DFT results

HSE06 run on O-vacancy defect near the HfO2(100) (orthorhombic)/SiO2 (amorphous) interface, 1.8 Å into the orthorhombic HfO2 from interface 1, at a site bonded to 3 Hf (remark: one site in one model; this method missed its lab check; includes rebonding) finished: mass-weighted structural difference between the equilibrium geometries in charge states 0 and -2 = 8.2 amu^½ Å
HSE06 run on α-quartz SiO2 in P3221, As on Si's site next to S on O's site, in its lowest form at each charge (remark: not checked against measurements) finished: (-/0) CTL above the VBM = 4.28 eV, pressure coefficient of ε(0/-1) − E_V = -1 meV/GPa, pressure coefficient of E_C − ε(0/-1) = 106 meV/GPa
r2SCAN+rVV10//rev-vdW-DF2 run on reaction Al(CH3CH(CH2)CH3)3* → Al(CH3CH(CH2)CH3)2* + CH3CH(CH2)CH3* on Al-terminated θ-CuAl2(001) (remark: the same calculation in rev-vdW-DF2 missed its lab check; no saddle, as the path falls straight to the products) finished: barrier along the proposed path, relative to the adsorbed reactant = 0.19 eV
PBEsol on rescaled r2SCAN geometries run on titanium dioxide in P42/mnm, cleavage on the (111) plane, rutile-type structure, with a stepped cut in a cell of 5.46 × 10.69 Å at 102° (remark: not checked against measurements; may depend on the slab's thickness; the clean faces are a reconstruction, which may need heat to form) finished: Griffith work of fracture after relaxation (both fracture surfaces together, lowest-energy structure identified by r2SCAN) = 2.13 J/m^2